the reaction AlH3(N(CH3)3)* → AlH2(N(CH3)3)* + H* on Ru(0001) precovered with 13.8 Al per nm², 1.02 nm² cell by harmonic transition-state theory on rev-vdW-DF2 (remark: this method missed its lab check on clean surfaces' barriers; the surface itself rearranges; no saddle, as the path falls straight to the products; may be too fast, as any rise to the separated fragments isn't counted; further bonds break past the saddle) => base-10 logarithm of the reactive sticking coefficient at 300 °C 0.0
reaction Mo(N(CH3)2)4* → Mo(N(CH3)2)3* + N(CH3)2* on Mo(110) precovered with 9.1 NH per nm², slab cell with a surface area of 1.75 nm² by harmonic transition-state theory on optB88-vdW//rev-vdW-DF2 (remark: the same calculation in rev-vdW-DF2 missed its lab check on clean surfaces' barriers; the barrier may be too high, as the path starts above the reactants' lowest state; the layer rearranges into a higher form than its reference, and a lower one may exist; may be too fast, as any rise to the separated fragments isn't counted) => log10 of the reactive sticking probability at 300 °C, assuming no blocking by the layer -6.1
reaction Ir(MeCp)(cod)* → Ir(cyclo[C(CH2)CHCHCHCH])(cod)* + H* on Ir(111) precovered with 0.6 (MeCp) per nm², 1.61 nm² cell, cod: 1,5-cyclooctadiene by harmonic transition-state theory on r2SCAN+rVV10//rev-vdW-DF2 (remark: the same calculation in rev-vdW-DF2 missed its lab check on clean surfaces' barriers; any barrier to entering the layer is left out; may be too fast, as any rise to the separated fragments isn't counted) => log10 of the reactive sticking probability at 300 °C, assuming no blocking by the layer 0.0
Rh(CH2CHCH2)3* dissociation into Rh(CH2CHCH2)2* and CH2CHCH2* on O-precovered Rh(111) (10.2 O/nm²), slab cell with a surface area of 1.57 nm² by harmonic transition-state theory on optB88-vdW//rev-vdW-DF2 (remark: the same calculation in rev-vdW-DF2 missed its lab check on clean surfaces' barriers; the path may rise further; any barrier to entering the layer is left out; only an estimate, as no saddle converged; may be too fast, as any rise to the separated fragments isn't counted) => log10 of the reactive sticking probability at 300 °C, assuming no blocking by the layer 0.0
reaction HF* → F* + H* on Al-terminated θ-CuAl2(001) precovered with 10.9 F per nm², slab cell with a surface area of 1.46 nm² by harmonic transition-state theory on optB88-vdW//rev-vdW-DF2 (remark: the same calculation in rev-vdW-DF2 missed its lab check on clean surfaces' barriers; the layer has a lower arrangement that the search missed; the barrier may be too high, as the path starts above the reactants' lowest state; the surface itself rearranges; counts from the reactant's rearranged layer; the top may be too high, as its layer is in a higher form than the reactant's; the search may have missed a lower arrangement of the layer; may include a further rebuilding of the surface; any barrier to entering the layer is left out; the saddle is mainly another motion than the bond's breaking) => log10 of the reactive sticking probability at 300 °C, assuming no blocking by the layer -2.0